First-principles data

When monoclinic Cd2Si2BiAs3 (space group C2) is calculated with HSE, the computed band gap is 0.65 eV.
We ran HSE on orthorhombic barium hexafluorozirconate (space group Cmme) and found that its computed band gap is 8.64 eV.
When orthorhombic MgCd2Se3 (space group Imm2) is calculated with HSE, the computed band gap is 2.16 eV.
When tetragonal CuBe2GaS4 (space group I-42m) is calculated with DD-RSH-CAM with spin-orbit coupling, the computed band gap is 4.01 eV.
We ran HSE on LiNbO3-type ZnSnO3 (space group R3c) and found that its computed band gap is 3.13 eV. Experimentally, it has a band gap of 3.4 eV.
When rhombohedral Ag3SnTe3 (space group R-3) is calculated with HSE, the computed band gap is 0.00 eV.
We ran HSE on monoclinic Li2Er2B2SeO10 (space group P21/c) (remark: 4f levels left out) and found that its computed band gap is 4.47 eV.
We ran HSE on monoclinic Ba8Bi4O3 (space group C2) and found that its computed band gap is 0.35 eV.